Computed values

With r2SCAN, we obtain for barium copper plutonium oxide (Ba3CuPu2O9) [C2/m] a calculated lowest direct bandgap of 0.87 eV and a calculated SOC-corrected band gap of 0.88 eV. With r2SCAN+rVV10, we obtain for calcium silver uranium sulfide (Ca2Ag2US6) [C2/m] a Vzz at the Ag nucleus of -9.67 ×10²¹ V/m², a ηQ(Ag) of 0.63, a Vzz at the Ca nucleus of 1.19 ×10²¹ V/m², a ηQ(Ca) of 0.55, a modulus of the calcium nuclear quadrupole coupling e²Qq/h of 1.17 MHz and a highest Ca NQR frequency of 0.243 MHz. Calculations on AsO4Pd [Pnc2] with HSE06 yield a calculated lowest direct bandgap of 1.43 eV. With r2SCAN+rVV10, we obtain for rubidium scandium plutonium sulfide (Rb4ScPu3S8) [R-3m] a magnitude of the spin contribution to the plutonium magnetic moment in the presence of SOC of 4.54 μ_B and a total spin mag. moment incl. SO coupling of 14.54 μB per formula unit. With r2SCAN+U, we obtain for ZnMn3Nb2O9 [P3c1] a mn* parallel to the (001) plane of 0.73 m_e and an electron effective mass along the c axis of 1.2 m_e. With r2SCAN, we obtain for Na2YAcF8 [I-4m2] an electron effective mass for density of states calculations of 0.57 m_e, an effective density of states for electrons at T = 300 K of 1.1e+19 cm^-3, an energy offset of the second conduction band from the first of 0.80 eV, a hole effective mass of 4.3 m_e, a m*_DOS,h of 6.6 m_e and an effective density of states in the valence band at 300 K of 4.3e+20 cm^-3. Calculations on TiTaFe2 intermetallic [Fm-3m] with r2SCAN yield an unscreened free-electron (Drude) plasma energy of 4.87 eV, an energy of the lowest-lying plasmon of 10.49 eV, a solar absorptance αs (opaque) of 44 %, a luminous transmittance of a 10 nm thick film of 19 % and a ⟨ε2^inter⟩ (800–2500 nm) of 21. Calculations on TiAuIn intermetallic [P63/mmc] with r2SCAN yield an imaginary part of the interband dielectric function at 3 eV of 16 and an imaginary part of the interband dielectric function at 5 eV of 13. With r2SCAN+rVV10 shifted to the HSE06 gap, we obtain for thallium bismuth chloride (TlBiCl4) [C2/c] a direct absorption onset at α = 1 μm⁻¹ of 4.27 eV, a calculated onset–gap separation (E_onset − E_gap) of 0.24 eV, a direct absorption onset at α = 10 μm⁻¹ of 4.55 eV, a linear absorption coefficient (direct transitions, 589 nm) of 0.00 per μm and an ideal solar cell efficiency for a 0.5 μm thick absorber with direct absorption only of 0.0 %. With r2SCAN+rVV10, we obtain for Cs2STe [Pnma] a nearest-neighbour bond length d(Te–S) of 2.52 Å and a nearest-neighbour bond length d(Cs–S) of 3.44 Å. Calculations on rubidium neptunium fluoride (RbNpF5) [C2/c] with r2SCAN+U yield an atomic volume of 24.5 Å³ per atom. With r2SCAN, we obtain for Ti3Ni2IrGa3 intermetallic [P-62m] an imaginary part of the interband dielectric function at 3 eV of 20 and an imaginary part of the interband dielectric function at 5 eV of 8.5. With HSE06, we obtain for Ag2TiF8 [P-3m1] a maximum absolute local magnetic moment on Ag (atomic-sphere integration) of 0.58 μ_B. With r2SCAN, we obtain for Hf5CoSn3 [P63/mcm] a bare plasma frequency ωpl of 2.84 eV, an rms electron group velocity at EF of 3.03 ×10⁵ m/s, a λ × ρ0 of 20.2 ×10⁻¹⁶ Ω m², a smallest principal plasma frequency of 1.90 eV, a plasma frequency along the direction where it is highest of 4.12 eV and a resistivity–mean free path product along the best axis of 10.1 ×10⁻¹⁶ Ω m². Calculations on Sc5ZrAl3 intermetallic [P63/mcm] with r2SCAN yield an elastic modulus c11 of 150 GPa, an elastic modulus c12 of 65.1 GPa, an elastic modulus c13 of 29.2 GPa, an elastic modulus c33 of 154 GPa and an elastic modulus c44 of 55.1 GPa. Calculations on C10H18N4O3 [Cmcm] with r2SCAN+rVV10 yield an average Bader volume per C atom of 9.1 Å3, an average Bader volume per H atom of 4.5 Å3, an average Bader volume per O atom of 18.9 Å3 and an average Bader volume per N atom of 12.7 Å3. With r2SCAN, we obtain for FeCo3Al2 intermetallic [P4/mmm] an atomic volume of 11.4 Å³ per atom. Calculations on lanthanum rhodium antimonide (LaRhSb) [I41md] with r2SCAN+rVV10 yield a per-atom electron population of the occupied La(5d) states of 2.0, a DOS-weighted average of E − EF over occupied La 5d states of -2.36 eV, a per-atom electron population of the occupied La(4f) states of 0.2, a DOS-weighted average of E − EF over occupied La 4f states of -1.47 eV, a per-atom electron population of the occupied Rh(4d) states of 8.5 and a DOS-weighted average of E − EF over occupied Rh 4d states of -2.09 eV. With r2SCAN, we obtain for scandium aluminum silicide (Sc2AlSi) [Amm2] an E_form of -0.66 eV atom⁻¹. With r2SCAN, we obtain for Cm3AsS5Cl2 [Cc] an E_form of -1.88 eV atom⁻¹. With r2SCAN, we obtain for Tb2Cu(SO4)2(TeO3)2 [P-1] an elastic modulus c24 of -1.0 GPa, an elastic modulus c25 of -6.0 GPa, an elastic modulus c26 of -1.5 GPa, an elastic modulus c34 of -0.1 GPa, an elastic modulus c35 of -3.9 GPa and an elastic modulus c36 of 12.8 GPa. With r2SCAN, we obtain for Nb6VW5 intermetallic [Immm] a Vzz at the V nucleus of 0.57 ×10²¹ V/m², a ηQ(V) of 0.05, a modulus of the vanadium nuclear quadrupole coupling e²Qq/h of 0.713 MHz and a highest V NQR frequency of 0.153 MHz. Calculations on CaGeS4Sr [P21/m] with r2SCAN yield a hole eff. mass (b direction) of 0.39 m_e, a m*h (16° off [101]) of 3.0 m_e and a m*h (5° off [10−1]) of 4.5 m_e. Calculations on nickel manganese oxide (NiMn5O12) [C2/m] with r2SCAN+U+rVV10 yield a μ_0M_s of 0.94 T. With r2SCAN, we obtain for AsCaGe [P4/nmm] an imaginary part of the interband dielectric function at 0.5 eV of 3.6, an imaginary part of the interband dielectric function at 0.75 eV of 2.9, an imaginary part of the interband dielectric function at 1 eV of 2.2, an imaginary part of the interband dielectric function at 1.25 eV of 2.4, an imaginary part of the interband dielectric function at 1.5 eV of 4.9 and an imaginary part of the interband dielectric function at 2 eV of 11. With r2SCAN+rVV10, we obtain for Sr5Sb2OS [P4/mmm] a mn* parallel to the (001) plane of 0.21 m_e and an electron effective mass along the c axis of 0.98 m_e. With r2SCAN, we obtain for Mg6Ag5 intermetallic [Immm] an elastic modulus c44 of 31.3 GPa, an elastic modulus c55 of 15.3 GPa and an elastic modulus c66 of 36.2 GPa. Calculations on manganese scandium indium selenide (MnScInSe3) [Cmcm] with r2SCAN+rVV10 shifted to the HSE06 gap yield a RI (long-wavelength limit) of 3.05, an electronic part of the relative permittivity (εel) of 9.30, a refractive index n (λ = 589 nm) of 3.77, a birefringence in the long-wavelength limit of 0.018, an optical birefringence at 589 nm of 0.186 and a direct absorption onset at α = 1 μm⁻¹ of 2.00 eV. With r2SCAN+SOC, we obtain for AgBO4Zn2 [I-42m] an energy separation of the spin-split valence bands of 37 meV and a spin splitting ΔCB of 0.00 meV. Calculations on La2MgIr2 [P4/mbm] with r2SCAN yield an average net Bader charge per La atom of 1.38 e, an average net Bader charge per Mg atom of 1.16 e and an average net Bader charge per Ir atom of -1.96 e. Calculations on RbC4N5 [P21/c] with r2SCAN yield a band gap pressure coefficient of -94.2 meV/GPa, a calculated change in band gap per unit volumetric strain of 0.98 eV, a calculated hydrostatic deformation potential of the lowest direct gap (dE/d ln V) of 0.67 eV and a bulk modulus of 10.3 GPa. Calculations on Mg2Ni intermetallic [I4/mcm] with r2SCAN yield a Vzz at the Mg nucleus of -2.03 ×10²¹ V/m², a ηQ(Mg) of 0.65, a modulus of the magnesium nuclear quadrupole coupling e²Qq/h of 9.78 MHz, a highest Mg NQR frequency of 2.74 MHz, a Vzz at the Ni nucleus of -5.28 ×10²¹ V/m² and a ηQ(Ni) of 0.00.